Simulation summary

Crystal, Case, Method, Remark, ⁶⁷Zn quadrupolar coupling constant C_Q [MHz], EFG asymmetry parameter η
amorphous InGaZnO4 (cooled at 270 K/ps), "Zn atom (bonded to 4 O; 2.33 Å from the defect) at interstitial H (charge +1; as a hydroxyl; nearest metals Zn at 2.3 Å, In at 2.5 Å, Zn at 2.8 Å, In at 2.9 Å and Zn at 3.1 Å)", DFT (r2SCAN), such values missed their lab check; a learned potential made the glass, 19.3, 0.76